Simulation summary

r²SCAN predicts that Ba2RhPdSn4 (space group Amm2) has a density of states within about 0.2 eV of the Fermi level of 0.440 states/eV per atom. WC gives HfTaF6 (space group Fm-3m) (remark: doubtful: a missing or small moment may come from starting with too little spin, or none) a density of states within about 0.2 eV of the Fermi level of 0.933 states/eV per atom.